Formula & Symmetry & Case & Method & Remark & Result \\
\hline
rutile TiO2 with 2 Al for Ti and 1 O vacancy in 8 formula units & - & lowest arrangement found, (101) film at -1% biaxial strain, space group P1 & DD-PBE0 on r2SCAN+rVV10 geometries & not checked against measurements & calculated band gap 3.8 eV \\
polar Pca2₁ phase of ZrO$_{2}$ with 9.38 cat.% Be and compensating vacancies on 4.69% of O sites & - & stress-free, one quasi-random Zr29Be3O61 cell & HSE06 on r2SCAN+rVV10 geometries & not checked against measurements; a more distorted form of the stress-free polar phase is lower & calculated band gap (counting any defect levels) 5.3 eV \\
Sc7Cl12 & R-3 & - & rev-vdW-DF2 & has imaginary modes; open d shells are described poorly without a U; on a k-mesh that can miss the band edges & calculated band gap 0.0 eV \\
(Zn, Si)-codoped w-AlN with Zn on 8.33% and Si on 8.33% of cation sites & - & (0001) film at +2% biaxial strain, one quasi-random Al40Zn4Si4N48 cell, uniform polarization reversal through the layered hexagonal structure & HSE06 on r2SCAN+rVV10 geometries & - & calculated band gap (at the transition state) 4.4 eV \\
non-polar Pbcn phase of HfO$_{2}$ with 6.25% of the cations replaced by Al and 6.25% by Nb & - & stress-free, one quasi-random Hf28Al2Nb2O64 cell & r2SCAN+rVV10 & not checked against measurements & calculated band gap (counting any defect levels) 3.9 eV \\
polar Pca2₁ phase of ZrO$_{2}$ with 6.25 cat.% Gd and compensating vacancies on 1.56% of O sites & - & (111) film at -1% biaxial strain, one quasi-random Zr30Gd2O63 cell & HSE06 on r2SCAN+rVV10 geometries & not checked against measurements; 4f levels left out & calculated band gap (counting any defect levels) 5.1 eV \\
polar orthorhombic (Pca21) ZrO$_{2}$ with Gd on 3.12% of the cation sites and Nb on 3.12% of the cation sites & - & stress-free, one quasi-random Zr30GdNbO64 cell & r2SCAN+rVV10 & not checked against measurements; 4f levels left out & calculated band gap (counting any defect levels) 3.6 eV \\
monoclinic P21/c Hf$_{0.5}$Zr$_{0.5}$O$_{2}$ co-doped with Al (12.5%) and Nb (12.5%) on the cation sublattice & - & stress-free, one quasi-random Hf12Zr12Al4Nb4O64 cell & DFT (r2SCAN) & not checked against measurements & calculated band gap (counting any defect levels) 3.4 eV \\
polar Pca2₁ phase of Hf$_{0.5}$Zr$_{0.5}$O$_{2}$ with 6.25 cat.% Sc and compensating vacancies on 1.56% of O sites & - & (111) film at +1% biaxial strain, one quasi-random Hf15Zr15Sc2O63 cell, uniform polarization reversal with the polar and spacer layers swapping roles & HSE06 on r2SCAN+rVV10 geometries & - & calculated band gap (at the transition state) 5.4 eV \\
tetragonal (P42/nmc) HfO$_{2}$ co-doped with 6.25 at.% Sc and 6.25 at.% Ta (cation basis) & - & stress-free, one quasi-random Hf28Sc2Ta2O64 cell & HSE06 on r2SCAN+rVV10 geometries & not checked against measurements & calculated band gap (counting any defect levels) 5.6 eV \\
wurtzite ZnO with Ti on 4.17% of the cation sites and compensating vacancies on 4.17% of the cation sites & - & stress-free, one quasi-random Zn44Ti2O48 cell & DFT (r2SCAN) & the same calculation in HSE06 missed its lab check & calculated band gap (counting any defect levels) 1.3 eV \\
monoclinic P21/c HfO$_{2}$ co-doped with Al (6.25%) and Nb (6.25%) on the cation sublattice & - & clamped to the polar phase's (001) plane at +2% biaxial strain, in its own lowest orientation, one quasi-random Hf28Al2Nb2O64 cell & HSE06 on r2SCAN+rVV10 geometries & not checked against measurements & calculated band gap (counting any defect levels) 4.6 eV \\